Relaxed structures from a DFT study of P on S's site at the perfect screw dislocation in ZnS (F-43m)

They can include metastable forms and reference structures, such as a clean host or a free molecule. Learned potentials proposed many of the starting structures, and made any amorphous part.

The defect in the dipole's cell (PS287Zn288, charge -1), relaxed in r2SCAN:
576
Lattice="20.1315 -18.6379 1.9058 19.5898 18.6379 -1.9058 0 0 15.2456" pbc="T T T"
Zn 24.973 6.637 -0.652
Zn 13.928 9.674 -0.69
Zn 27.184 9.741 -0.749
S 24.979 8.97 -0.604
S 13.984 11.99 -0.649
S 22.777 5.849 -0.537
Zn 18.355 6.578 -0.529
S 18.362 8.908 -0.539
Zn 20.552 9.705 -0.512
S 20.555 12.036 -0.397
Zn 16.147 12.768 -0.447
Zn 22.744 12.833 -0.433
S 16.11 15.096 -0.19
S 22.7 15.163 -0.206
Zn 18.28 15.902 -0.134
S 1.879 -0.385 0.165
Zn 4.058 0.425 0.215
Zn 25.167 -2.672 0.275
S 34.986 -0.46 0.341
Zn 37.169 0.347 0.252
Zn 11.923 -2.743 0.399
S 8.47 -0.352 0.408
S 4.026 2.746 0.442
S 29.658 -3.417 0.52
Zn 32.722 3.443 0.639
Zn 6.217 3.535 0.616
Zn 30.49 0.346 0.749
S 6.215 5.855 0.663
Zn 29.707 -5.786 0.845
S 30.513 2.682 0.841
S 32.71 5.784 0.784
Zn 8.427 6.613 0.882
Zn 10.629 9.795 0.93
Zn 28.292 6.611 1.02
Zn 9.796 -5.763 1.125
S 10.656 2.678 1.065
S 12.851 5.775 1.122
S 28.289 8.949 1.129
Zn 10.636 0.355 1.156
S 26.083 5.867 1.239
S 15.051 8.89 1.231
S 7.594 -6.559 1.306
Zn 12.866 3.448 1.269
Zn 26.081 3.536 1.287
Zn 15.047 6.565 1.279
Zn 23.865 9.736 1.319
S 9.81 -3.432 1.36
S 17.285 2.682 1.445
S 19.471 5.814 1.384
Zn 21.664 6.612 1.371
S 21.669 8.944 1.386
Zn 17.24 9.676 1.363
Zn 31.771 -2.774 1.516
S 28.325 -0.349 1.5
S 23.89 2.75 1.462
Zn 19.476 3.484 1.492
S 17.256 12.004 1.463
S 23.864 12.069 1.451
Zn 19.436 12.801 1.523
Zn 5.293 -2.664 1.634
S 15.131 -0.46 1.57
S 21.74 -0.384 1.74
Zn 17.316 0.354 1.658
Zn 23.924 0.422 1.689
Zn 21.577 15.936 1.731
S 19.398 15.13 1.75
S 19.665 -3.51 2.059
Zn 15.259 -2.763 2.074
Zn 21.853 -2.704 2.079
S 5.168 -0.359 2.103
S 38.304 -0.415 2.125
Zn 0.764 0.391 2.094
S 26.291 -3.45 2.226
Zn 19.746 -15.158 2.32
S 17.516 -6.637 2.345
Zn 19.709 -5.838 2.286
S 13.087 -3.558 2.31
Zn 28.478 -2.64 2.309
Zn 33.834 0.305 2.299
Zn 7.338 0.451 2.317
S 17.554 -15.957 2.368
S 19.742 -12.825 2.426
Zn 21.939 -12.026 2.438
S 21.939 -9.695 2.422
Zn 17.524 -8.968 2.444
S 24.13 -6.568 2.355
Zn 15.324 -12.086 2.531
Zn 24.143 -8.9 2.488
Zn 26.353 -5.799 2.466
S 31.659 -0.513 2.507
S 33.829 2.654 2.512
S 7.334 2.765 2.533
S 15.326 -9.753 2.577
Zn 13.107 -5.873 2.551
S 28.551 -9.715 2.674
P 30.764 -6.576 2.726
Zn 31.605 6.58 2.717
Zn 29.398 3.479 2.792
S 9.541 5.811 2.819
Zn 10.903 -8.92 2.862
Zn 9.539 3.486 2.925
S 29.4 5.818 2.896
S 11.741 8.896 2.885
S 10.904 -6.584 2.985
Zn 11.749 6.588 3.003
Zn 32.895 -5.891 3.149
Zn 13.925 9.676 3.12
Zn 27.184 9.741 3.062
Zn 6.474 -5.786 3.244
S 11.809 -0.522 3.217
S 13.971 2.649 3.208
S 27.192 2.772 3.182
S 16.162 5.782 3.201
Zn 24.974 6.637 3.159
S 24.979 8.97 3.207
S 13.96 11.999 3.168
Zn 16.166 3.451 3.328
S 22.778 5.849 3.273
Zn 18.355 6.578 3.282
S 18.361 8.909 3.271
Zn 20.552 9.705 3.299
S 32.971 -3.537 3.406
Zn 8.593 -2.619 3.421
Zn 13.985 0.311 3.426
Zn 27.201 0.449 3.401
S 20.591 2.718 3.41
Zn 22.781 3.518 3.364
S 20.554 12.037 3.415
Zn 16.13 12.769 3.373
Zn 22.743 12.834 3.379
S 6.424 -3.449 3.491
Zn 35.121 -2.754 3.642
S 18.442 -0.418 3.594
S 25.027 -0.358 3.613
Zn 20.628 0.39 3.623
S 16.107 15.099 3.623
S 22.7 15.164 3.607
Zn 18.279 15.903 3.679
Zn 18.553 -2.736 3.942
S 16.372 -3.544 3.998
S 22.969 -3.475 4.015
S 1.882 -0.382 3.977
Zn 4.06 0.429 4.027
Zn 25.162 -2.671 4.08
Zn 37.177 0.356 4.062
S 20.862 -15.919 4.212
S 20.818 -6.602 4.204
Zn 16.409 -5.868 4.247
Zn 23.018 -5.807 4.238
Zn 11.924 -2.742 4.21
S 8.47 -0.351 4.22
S 34.997 -0.443 4.153
Zn 16.435 -15.194 4.295
Zn 23.052 -15.117 4.257
S 23.047 -12.789 4.347
Zn 18.631 -12.064 4.339
S 18.632 -9.731 4.348
Zn 20.831 -8.934 4.32
S 4.032 2.752 4.253
S 16.433 -12.857 4.42
S 25.248 -9.668 4.411
S 14.218 -6.652 4.445
S 27.418 -6.551 4.424
S 29.658 -3.405 4.371
Zn 32.723 3.445 4.45
Zn 6.223 3.544 4.426
Zn 25.248 -11.995 4.459
Zn 14.218 -8.98 4.496
Zn 27.468 -8.88 4.538
Zn 29.676 -5.789 4.533
S 6.226 5.869 4.474
Zn 30.498 0.348 4.555
S 32.711 5.786 4.596
S 12.01 -9.721 4.737
S 30.514 2.685 4.654
Zn 8.438 6.627 4.689
Zn 10.643 9.732 4.742
Zn 28.292 6.612 4.831
Zn 9.796 -5.763 4.937
S 10.657 2.679 4.878
S 12.855 5.775 4.938
S 28.29 8.949 4.94
Zn 10.637 0.356 4.968
S 15.055 8.888 5.041
S 7.594 -6.558 5.117
Zn 12.868 3.446 5.082
Zn 26.081 3.538 5.1
S 26.083 5.869 5.051
Zn 15.052 6.562 5.09
Zn 23.865 9.736 5.13
S 9.81 -3.431 5.171
S 19.472 5.814 5.194
Zn 21.665 6.611 5.181
S 21.67 8.944 5.197
Zn 17.246 9.674 5.174
Zn 31.782 -2.752 5.295
S 28.324 -0.327 5.315
S 17.285 2.682 5.256
S 23.89 2.751 5.273
Zn 19.477 3.483 5.302
S 17.253 12.004 5.276
S 23.864 12.069 5.262
Zn 19.436 12.801 5.334
Zn 5.293 -2.663 5.446
S 15.132 -0.46 5.382
Zn 17.317 0.353 5.469
Zn 23.923 0.424 5.5
Zn 21.576 15.936 5.543
S 21.74 -0.383 5.552
S 19.397 15.129 5.563
S 19.664 -3.51 5.87
Zn 15.259 -2.763 5.885
Zn 21.851 -2.704 5.89
S 5.169 -0.357 5.915
S 38.306 -0.414 5.936
Zn 0.766 0.392 5.905
S 26.277 -3.442 6.042
Zn 19.75 -15.154 6.131
Zn 19.708 -5.838 6.096
S 13.087 -3.558 6.121
Zn 28.449 -2.611 6.113
Zn 33.839 0.31 6.106
Zn 7.339 0.454 6.127
S 17.558 -15.949 6.179
S 19.743 -12.822 6.238
Zn 21.94 -12.024 6.249
S 21.939 -9.694 6.234
S 17.516 -6.637 6.156
S 24.114 -6.567 6.176
Zn 15.325 -12.085 6.342
Zn 17.525 -8.967 6.256
Zn 24.142 -8.899 6.298
Zn 26.322 -5.786 6.285
S 31.666 -0.513 6.317
S 33.83 2.657 6.324
S 7.336 2.769 6.345
S 15.326 -9.752 6.388
Zn 13.107 -5.873 6.362
S 28.562 -9.684 6.485
Zn 31.605 6.58 6.529
S 30.76 -6.581 6.567
Zn 29.398 3.48 6.603
S 9.541 5.82 6.63
Zn 10.903 -8.92 6.673
Zn 9.541 3.489 6.735
S 29.4 5.819 6.708
S 11.741 8.915 6.696
S 10.904 -6.584 6.796
Zn 11.749 6.588 6.81
Zn 13.944 9.663 6.933
Zn 27.185 9.742 6.873
Zn 32.958 -5.882 6.959
S 11.809 -0.521 7.028
S 13.973 2.648 7.021
S 27.191 2.777 6.997
S 16.164 5.78 7.013
Zn 24.974 6.637 6.97
S 24.98 8.97 7.018
S 13.948 11.989 6.984
Zn 6.474 -5.785 7.055
Zn 16.168 3.449 7.14
S 22.778 5.849 7.084
Zn 18.358 6.576 7.093
S 18.363 8.907 7.082
Zn 20.555 9.704 7.11
S 32.942 -3.556 7.211
Zn 8.593 -2.618 7.232
Zn 13.986 0.311 7.239
Zn 27.198 0.456 7.217
S 20.591 2.718 7.221
Zn 22.781 3.518 7.175
S 20.554 12.036 7.226
Zn 16.132 12.768 7.183
Zn 22.743 12.833 7.19
S 6.424 -3.448 7.303
Zn 35.109 -2.768 7.449
S 18.442 -0.418 7.405
S 25.025 -0.352 7.427
Zn 20.627 0.39 7.435
S 16.099 15.095 7.433
S 22.699 15.163 7.418
Zn 18.274 15.9 7.49
S 16.372 -3.545 7.809
S 22.964 -3.472 7.829
Zn 18.553 -2.736 7.754
S 1.882 -0.382 7.789
Zn 4.06 0.429 7.839
Zn 25.153 -2.662 7.897
Zn 37.172 0.35 7.872
S 20.864 -15.918 8.024
S 20.812 -6.602 8.019
Zn 11.924 -2.742 8.022
S 34.99 -0.457 7.962
S 8.47 -0.349 8.03
Zn 16.437 -15.192 8.107
Zn 23.054 -15.116 8.069
Zn 20.83 -8.933 8.132
Zn 16.409 -5.868 8.058
Zn 23.007 -5.803 8.057
S 4.032 2.752 8.065
S 16.434 -12.856 8.232
S 23.051 -12.787 8.158
Zn 18.631 -12.064 8.151
S 18.632 -9.731 8.16
S 25.251 -9.665 8.223
S 27.446 -6.553 8.223
S 29.664 -3.429 8.175
Zn 6.223 3.543 8.239
Zn 25.251 -11.995 8.271
Zn 14.218 -8.98 8.307
S 14.218 -6.652 8.256
Zn 32.722 3.444 8.261
S 6.225 5.869 8.287
Zn 27.464 -8.889 8.362
Zn 29.66 -5.769 8.407
Zn 30.499 0.348 8.363
S 32.71 5.785 8.408
S 12.01 -9.721 8.549
S 30.514 2.682 8.464
Zn 8.437 6.621 8.506
Zn 28.292 6.612 8.643
Zn 10.638 9.721 8.571
Zn 9.797 -5.762 8.748
S 10.656 2.682 8.688
S 12.852 5.781 8.745
Zn 10.637 0.358 8.779
S 28.29 8.949 8.752
S 7.595 -6.558 8.928
Zn 12.867 3.449 8.892
Zn 26.079 3.541 8.914
S 26.083 5.871 8.863
Zn 15.054 6.557 8.902
S 15.057 8.885 8.854
Zn 23.866 9.735 8.941
S 9.811 -3.431 8.982
S 19.473 5.813 9.006
Zn 21.666 6.61 8.993
S 21.671 8.943 9.008
Zn 17.25 9.672 8.986
Zn 31.779 -2.753 9.122
S 28.329 -0.346 9.12
S 17.286 2.681 9.067
S 23.888 2.754 9.086
Zn 19.478 3.482 9.114
S 17.249 12.001 9.085
S 23.866 12.069 9.072
Zn 19.434 12.799 9.145
S 15.133 -0.462 9.193
Zn 5.292 -2.664 9.258
Zn 17.317 0.352 9.281
Zn 23.92 0.427 9.315
S 21.738 -0.381 9.365
S 19.393 15.127 9.373
Zn 21.574 15.934 9.354
S 19.662 -3.509 9.683
Zn 15.26 -2.765 9.697
Zn 21.848 -2.701 9.705
S 5.169 -0.358 9.727
S 38.302 -0.418 9.747
Zn 0.763 0.39 9.717
S 26.279 -3.445 9.849
Zn 19.748 -15.156 9.942
Zn 19.704 -5.836 9.911
S 13.087 -3.559 9.933
Zn 28.456 -2.624 9.931
Zn 33.839 0.305 9.916
Zn 7.339 0.453 9.939
S 17.556 -15.955 9.99
S 19.744 -12.824 10.049
S 21.941 -9.693 10.045
S 17.513 -6.637 9.969
S 24.126 -6.567 9.981
Zn 21.94 -12.025 10.061
Zn 17.523 -8.967 10.068
Zn 24.143 -8.899 10.112
Zn 26.334 -5.786 10.096
S 31.664 -0.519 10.125
S 33.829 2.652 10.134
Zn 15.324 -12.086 10.154
S 15.325 -9.753 10.2
Zn 13.107 -5.873 10.174
S 7.335 2.768 10.157
S 28.561 -9.686 10.302
Zn 31.605 6.579 10.341
S 30.763 -6.585 10.357
Zn 29.398 3.478 10.414
S 9.541 5.818 10.443
Zn 10.903 -8.92 10.485
Zn 9.54 3.488 10.549
S 29.399 5.817 10.519
S 11.739 8.915 10.509
S 10.904 -6.584 10.608
Zn 11.748 6.587 10.624
Zn 13.945 9.661 10.749
Zn 27.184 9.741 10.685
Zn 32.965 -5.879 10.788
S 11.809 -0.523 10.838
S 13.973 2.646 10.828
S 27.193 2.77 10.806
S 16.165 5.778 10.824
Zn 24.973 6.638 10.783
S 24.979 8.971 10.831
S 13.947 11.986 10.798
Zn 6.475 -5.786 10.866
S 22.777 5.85 10.897
Zn 18.358 6.575 10.904
S 18.365 8.906 10.893
Zn 20.556 9.703 10.921
S 32.941 -3.559 11.027
Zn 8.593 -2.619 11.043
Zn 13.986 0.309 11.048
Zn 27.201 0.447 11.025
S 20.59 2.719 11.034
Zn 16.167 3.448 10.951
Zn 22.78 3.519 10.989
S 20.559 12.034 11.032
Zn 16.131 12.766 10.998
Zn 22.746 12.833 10.999
S 6.425 -3.449 11.113
S 18.441 -0.417 11.218
S 25.027 -0.356 11.236
Zn 20.626 0.391 11.249
S 16.098 15.092 11.247
S 22.7 15.162 11.228
Zn 35.111 -2.77 11.265
Zn 18.273 15.898 11.303
S 16.372 -3.545 11.622
S 22.966 -3.473 11.638
Zn 18.552 -2.735 11.568
S 1.879 -0.384 11.6
Zn 25.158 -2.666 11.711
Zn 37.171 0.347 11.684
Zn 4.058 0.427 11.65
S 20.862 -15.92 11.835
S 20.815 -6.602 11.827
Zn 11.924 -2.743 11.832
S 34.988 -0.459 11.773
S 8.47 -0.351 11.841
Zn 16.435 -15.195 11.918
Zn 23.053 -15.117 11.881
Zn 20.83 -8.933 11.944
Zn 16.408 -5.868 11.871
Zn 23.012 -5.804 11.865
S 4.03 2.75 11.877
S 16.433 -12.858 12.043
S 23.05 -12.788 11.97
Zn 18.631 -12.065 11.962
S 18.632 -9.732 11.971
S 25.251 -9.666 12.035
S 27.447 -6.555 12.028
S 29.661 -3.427 11.979
Zn 25.25 -11.996 12.086
Zn 14.217 -8.98 12.119
S 14.217 -6.652 12.069
Zn 32.723 3.442 12.073
Zn 6.221 3.543 12.052
S 6.225 5.867 12.099
Zn 27.464 -8.89 12.186
Zn 29.658 -5.766 12.217
Zn 30.494 0.347 12.181
S 32.71 5.783 12.219
S 30.514 2.681 12.275
Zn 8.437 6.624 12.322
S 12.009 -9.721 12.36
Zn 10.641 9.734 12.396
S 10.656 2.677 12.498
Zn 28.292 6.611 12.454
Zn 9.796 -5.763 12.56
Zn 10.637 0.354 12.59
S 12.855 5.77 12.55
S 28.289 8.949 12.563
S 7.594 -6.558 12.74
Zn 12.867 3.443 12.701
Zn 26.08 3.536 12.723
S 26.083 5.867 12.674
Zn 15.051 6.558 12.713
S 15.058 8.883 12.666
S 9.811 -3.432 12.794
S 19.471 5.814 12.819
Zn 21.664 6.612 12.806
S 21.67 8.944 12.821
Zn 17.247 9.672 12.797
Zn 23.865 9.736 12.753
Zn 31.775 -2.756 12.947
S 28.328 -0.35 12.93
S 17.284 2.682 12.88
S 23.889 2.751 12.897
Zn 19.476 3.484 12.927
S 17.266 12 12.887
S 23.864 12.069 12.885
S 15.131 -0.46 13.004
Zn 19.444 12.8 12.952
Zn 5.293 -2.665 13.068
Zn 17.316 0.353 13.093
Zn 23.923 0.424 13.126
S 21.74 -0.383 13.176
S 19.398 15.128 13.183
Zn 21.577 15.935 13.164
S 19.664 -3.51 13.494
Zn 15.259 -2.764 13.509
Zn 21.852 -2.704 13.517
S 5.168 -0.36 13.537
Zn 0.761 0.388 13.529
S 38.299 -0.419 13.559
Zn 19.708 -5.837 13.721
S 13.086 -3.559 13.744
S 26.284 -3.447 13.656
Zn 33.838 0.304 13.73
Zn 7.338 0.449 13.75
S 17.554 -15.957 13.802
Zn 19.746 -15.158 13.754
S 17.516 -6.638 13.78
S 24.124 -6.568 13.787
Zn 28.468 -2.628 13.759
S 19.742 -12.826 13.86
Zn 21.939 -12.026 13.873
S 21.939 -9.695 13.856
Zn 17.524 -8.968 13.879
Zn 24.142 -8.9 13.926
Zn 26.335 -5.79 13.912
S 31.664 -0.519 13.938
S 33.828 2.652 13.946
Zn 15.324 -12.087 13.965
S 15.326 -9.753 14.011
Zn 13.107 -5.873 13.986
S 7.333 2.763 13.967
S 28.563 -9.686 14.116
S 30.754 -6.577 14.142
Zn 29.398 3.478 14.226
Zn 31.605 6.579 14.152
Zn 10.903 -8.92 14.296
S 9.54 5.808 14.253
S 29.399 5.817 14.33
S 11.743 8.888 14.31
S 10.903 -6.584 14.419
Zn 9.538 3.483 14.359
Zn 11.748 6.579 14.428
Zn 32.953 -5.891 14.615
S 13.971 2.647 14.642
S 27.193 2.768 14.616
S 16.162 5.781 14.637
Zn 6.474 -5.786 14.678
S 11.808 -0.523 14.65
S 32.942 -3.565 14.84
Zn 27.203 0.444 14.837
S 20.59 2.718 14.845
Zn 16.165 3.45 14.763
Zn 22.78 3.518 14.799
S 6.424 -3.45 14.925
Zn 8.593 -2.619 14.855
Zn 13.985 0.31 14.861
S 18.441 -0.418 15.029
S 25.028 -0.36 15.047
Zn 35.108 -2.773 15.082
Zn 20.627 0.39 15.059
S 16.372 -3.544 15.433
S 22.971 -3.475 15.45
Zn 18.553 -2.735 15.378
S 20.86 -15.921 15.646
S 20.818 -6.603 15.639
Zn 16.435 -15.195 15.73
Zn 23.05 -15.119 15.692
Zn 16.409 -5.868 15.682
Zn 23.018 -5.807 15.677
S 23.048 -12.79 15.78
Zn 18.63 -12.065 15.773
S 18.632 -9.732 15.782
S 25.25 -9.668 15.844
Zn 20.83 -8.934 15.755
S 27.449 -6.55 15.825
S 16.433 -12.858 15.854
Zn 25.248 -11.995 15.897
Zn 14.218 -8.98 15.93
S 14.218 -6.652 15.88
Zn 27.466 -8.88 16.003
S 12.009 -9.722 16.171
